At the ωB97M-V//ωB97X-D3(BJ) level, gaseous Ga(OEt)3 (name: triethoxogallium) (remark: not checked against measurements) shows an ionisation energy (vertical) of 9.97 eV, an IP_ad of 9.10 eV, an adiabatic electron affinity (AEA) of 0.75 eV and a vertical detachment energy (VDE) of the anion of 2.06 eV. According to r2SCAN meta-GGA, an O atom (bonded to 1 In, 1 Ga and 1 Zn; to 2 In, 1 Ga and 1 Zn without the defect; 2.94 Å from the defect) at an O vacancy (charge +2; the missing O was bonded to 2 In and 2 Zn; nearest metals In at 2.0 Å, Zn at 2.2 Å, Zn at 2.3 Å, Ga at 3.4 Å and Ga at 3.8 Å) in InGaZnO4 (amorphous, low density, 5.24 g/cm³) (remark: such values missed their lab check; a learned potential made the glass; includes a lasting rearrangement of the glass; the sign means little, as η is near 1) has an electric quadrupole coupling constant C_Q of the O-17 nucleus of 2.43 MHz and an electric field gradient asymmetry parameter of 0.98. According to RPBE on r2SCAN geometries, Ru on Ta's site in amorphous Ta50N32O18 (mean over sites) (remark: not checked against measurements; a learned potential made the glass; the electronic state varies in some hops; sites were chosen for an easy hop of the host's atom) has a ΔE‡ for the hop into a neighboring Ta vacancy of 1.87 eV. According to LAK + defect scattering theory, a Cu vacancy defect (v_Cu) in Al2Cu (space group I4/mcm) (remark: not checked against measurements) has a Δρ_0,avg/c in the dilute limit of 2.38 μΩ cm per at.%. According to HSE06 on r2SCAN geometries, an O atom (bonded to 3 Ga; 2.67 Å from the defect) at an O vacancy (charge +2; the missing O was bonded to 1 Ga and 2 Zn; nearest metals Ga at 2.3 Å, Zn at 2.9 Å, Ga at 2.9 Å, Zn at 2.9 Å and Ga at 3.3 Å) in amorphous GaZnO_x (Ga/Zn = 5/1) (remark: such values missed their lab check; a learned potential made the glass) has an electric quadrupole coupling constant C_Q of the O-17 nucleus of 7.12 MHz. According to HSE06 on r2SCAN+rVV10 geometries, polar orthorhombic (Pca21) Hf0.5Zr0.5O2 with Ti on 6.25% of the cation sites (biaxially strained (0%) (111) film, single Hf15Zr15Ti2O64 SQS, coherent polarization reversal, O-crossing path through Pbcm (cation planes traversed)) (remark: not checked against measurements) has an energy barrier for polarization reversal of 167.1 meV per formula unit. At the HSE06-D3(BJ)//r2SCAN+rVV10 with a ωB97M-V cluster correction level, the etch step (*O)SiF3 + SF4(g) → *OSF3 + SiF4(g) (SF4 breaking the last Si-O back bond; once the site has reacted with 2 HF) on (101) surface of α-cristobalite SiO2 with a single-silanol density of 4.9 nm⁻² (1.63 nm² surface cell) (remark: r2SCAN+rVV10 missed its lab check on barriers) shows an activation energy E_a with respect to the adsorbed reactant state of 1.08 eV, a TS energy relative to isolated reactants of 0.59 eV and a reverse activation energy relative to the adsorbed products of 0.64 eV. At the LAK on r2SCAN geometries level, an O atom (bonded to 2 Ga and 1 Zn at 1.81 to 1.99 Å) (the higher in coupling of 2 such) in amorphous GaZnO_x (Ga/Zn = 1/2) (defect-free quenched configuration #1) (remark: such values missed their lab check; a learned potential made the glass) shows an electric quadrupole coupling constant C_Q of the O-17 nucleus of 4.88 MHz. At the transition-state theory on HSE06-D3(BJ)//r2SCAN+rVV10 with a CCSD(T) cluster correction level, the etch step (*Si)(*SiF)2SiF + H2O(g) + H2O(g) → (*Si)(*SiF)2Si(OH) + HF(g) + H2O(g) (H2O replacing F, with a second H2O as the proton's relay) on fluorine-terminated silicon (110) with one Si-F bond per top-layer atom (1.25 nm² surface cell) (remark: r2SCAN+rVV10 missed its lab check on barriers; a higher saddle may lie on the way; the products lie above the transition state) shows a log₁₀ of the surface reaction rate constant k (s⁻¹) from the adsorbed state at 25 °C of -3.8, a log₁₀ of the surface reaction rate constant k (s⁻¹) from the adsorbed state at 250 °C of 2.9 and a log₁₀ of the surface reaction rate constant k (s⁻¹) from the adsorbed state at 600 °C of 6.4. According to HSE06 hybrid DFT, Sm-doped polar orthorhombic Hf0.5Zr0.5O2 (Pca2₁) with Sm on 6.25% of cation sites and charge-compensating vacancies on 1.56% of O sites (no applied stress, random alloy modelled by one Hf15Zr15Sm2O63 SQS, single-domain, axis convention: 1 the longest axis, 3 parallel to P on the fluorite-referenced branch) (remark: not checked against measurements) has a 33 component of the piezoelectric stress tensor e of -1.32 C/m2, a 31 component of the piezoelectric stress tensor e of -1.73 C/m2, a 32 component of the piezoelectric stress tensor e of -1.57 C/m2, a 15 component of the piezoelectric stress tensor e of -0.30 C/m2 and a 24 component of the piezoelectric stress tensor e of 0.55 C/m2. At the PBEsol on r2SCAN+rVV10 geometries level, a free-standing Hf0.5Zr0.5O2 slab (parent phase: monoclinic P21/c, orientation: (111), cation layers: 5) (clean slab, Hf planes alternating with Zr planes, in-plane lattice optimized, areas referred to the as-cut slab) (remark: not checked against measurements) shows a surface formation energy (mean of both faces) of 1.28 J/m^2, a total energy relative to the bulk m-phase (P21/c) of 390.6 meV per cation and a size of the vacuum-level shift from one face to the other of 0.01 eV. According to r2SCAN+rVV10, a free-standing HfO2 slab (parent phase: monoclinic P21/c, orientation: (011), cation layers: 10) (clean slab) (remark: not checked against measurements; the k-mesh can miss a band edge) has an ionization energy averaged over both surfaces of 6.34 eV, an electron affinity averaged over both surfaces of 1.85 eV and a calculated band gap (counting any surface states) of 4.50 eV.